DFT results

[optB88-vdW//rev-vdW-DF2] the reaction Al(C2H5)2(hfac)* → Al(C2H5)(hfac)* + C2H5* on Al/Cu-terminated θ-CuAl2(101), hfac: hexafluoroacetylacetonate (remark: the same calculation in rev-vdW-DF2 missed its lab check; an earlier saddle may be higher; further bonds break past the saddle): activation barrier relative to the adsorbed reactant = 0.42 eV, saddle-point energy with respect to the gaseous reactant = -1.64 eV
[r²SCAN+rVV10//rev-vdW-DF2] reaction 5 MoCl5(g) + 3 SiCl4(g) + 37/2 H2(g) → Mo5Si3(s) + 37 HCl(g) (remark: this method missed its lab check, putting depositions too far uphill): electronic energy of reaction = 10.00 eV, Gibbs free energy of reaction at 200 °C and 1 bar partial pressure of each gas = 2.60 eV, Gibbs free energy of reaction at 300 °C and 1 bar partial pressure of each gas = 1.05 eV, Gibbs free energy of reaction at 400 °C and 1 bar partial pressure of each gas = -0.48 eV
[HSE06] alpha-quartz SiO2 (P3221), Ga on Si's site next to interstitial Cu, charge +1, spin 1/2, about C1 symmetry, nucleus: O with 2 Si at 1.63 to 1.66 Å and 1 Cu at 2.37 Å, 2.37 Å from the atom with the most spin: ¹⁷O isotropic hyperfine coupling constant = -10.8 MHz, ¹⁷O dipolar hyperfine coupling T (A∥ = a_iso + 2T) = -3.86 MHz, oxygen-17 quadrupole coupling constant (QCC) = -4.89 MHz, quadrupole asymmetry parameter = 0.60, atomic spin population (Voronoi partitioning) = 0.018 electrons, atomic s spin population ρs (PAW sphere) = 0.001 electrons
[HSE06 ΔSCF] amorphous HfO2 on an amorphous InGaZn4O7 substrate, Hf atom (bonded to 7 O at 2.01 to 2.71 Å; 2.7 Å from the defect's centre; 3.9 Å into the amorphous HfO2 from the interface) at interstitial H (charge +1; 1.8 Å into the amorphous HfO2 from the interface) in a stack (remark: atoms' shifts narrowly missed their lab check; one small model of the interface; the frozen core made Hf's shifts 21% too large in test molecules): defect-induced shift in the Hf 4f binding energy of the same atom = 0.56 eV